r2SCAN+rVV10 predicts that C<sub>9</sub>H<sub>19</sub>B<sub>10</sub>N (P-1) has an electron mass (at 10° from [1−11]) of 7.8 m_e, an electron mass (at 23° from b) of 10 m_e and an electron mass (at 19° from [10−1]) of 14 m_e.

r2SCAN predicts that YAgMo<sub>2</sub>O<sub>8</sub> (silver yttrium double molybdate) (C2/m) has an electron mass (at 17° from a) of 1.8 m_e, an electron mass (at 17° from the normal to the ab plane) of 2.1 m_e and an electron mass (along b) of 5.6 m_e.

r2SCAN predicts that CsIn<sub>3</sub>O<sub>5</sub> (Pnma) has an electron mass (along b) of 0.28 m_e, an electron mass (along c) of 0.28 m_e and an electron mass (along a) of 0.32 m_e.

r2SCAN+rVV10 gives Cs<sub>2</sub>NbI<sub>2</sub>Br<sub>4</sub> (I4/mmm) an electron mass (in the ab plane) of 2.5 m_e and an electron mass (along c) of 1.3 m_e.

r2SCAN+rVV10 gives Li2YCl5 (Cmcm) an electron mass (along a) of 0.78 m_e and an electron mass (along b) of 4.2 m_e.

r2SCAN+rVV10 gives Zn2AsBr (I-42d) an electron mass (in the ab plane) of 0.15 m_e and an electron mass (along c) of 0.16 m_e.

r2SCAN gives EuGa2(SeO3)4 (P2/m) an electron mass (along b) of 0.54 m_e, an electron mass (at 13° from [10−1]) of 0.56 m_e and an electron mass (at 12° from [101]) of 1.1 m_e.

r2SCAN predicts that K2Cd(N3)4 (C2/m) has an electron mass (along b) of 2.0 m_e, an electron mass (at 15° from the normal to the ab plane) of 9.7 m_e and an electron mass (at 15° from a) of 23 m_e.

r2SCAN predicts that SrYCuSeS<sub>2</sub> (Cmcm) has an electron mass (along a) of 0.39 m_e, an electron mass (along c) of 1.1 m_e and an electron mass (along b) of 1.4 m_e.

r2SCAN predicts that NpTi<sub>2</sub>O<sub>6</sub> (C2/m) has an electron mass (at 4° from c) of 5.6 m_e and an electron mass (along b) of 50 m_e.

r2SCAN+rVV10 predicts that Cd(H<sub>2</sub>PO<sub>4</sub>)<sub>2</sub>·2H<sub>2</sub>O (P2<sub>1</sub>/c) has an electron mass (along b) of 0.48 m_e, an electron mass (at 9° from c) of 0.53 m_e and an electron mass (at 9° from the normal to the bc plane) of 0.59 m_e.

r2SCAN predicts that AuPuO<sub>5</sub> (P-1) has an electron mass (at 14° from c) of 0.67 m_e, an electron mass (at 18° from b) of 1.2 m_e and an electron mass (at 22° from the normal to the bc plane) of 2.1 m_e.